Calculated properties

interstitial O in amorphous InGaZnO4 of low density (5.53 g/cm³), at a site where it rests at charge 0 as a peroxide ion, with O bonded to Zn at 1.98 Å, In at 2.17 Å, and O bonded to Ga at 1.99 Å, Zn at 2.05 Å, In at 2.57 Å
functional: HISS
remark: a learned potential made the glass; not checked against measurements, and a related check on crystals missed; one site in one model
transition level below conduction band (0/-2): 1.28 eV
transition level above valence band (0/-2): 2.29 eV

quartz (SiO₂) [No. 154], Se-for-O substitution (Se_O)
functional: DFT-HSE06
zero phonon line (electron capture at charge +1): 5.71 eV
relaxation energy (electron capture at charge +1): 1.01 eV
mean phonon energy (electron capture at charge +1): 87 meV
lower bound on the Huang Rhys factor (electron capture at charge +1): 11.6
classical barrier to nonradiative capture (electron capture at charge +1): 5.45 eV
emission peak if radiative (electron capture at charge +1): 4.69 eV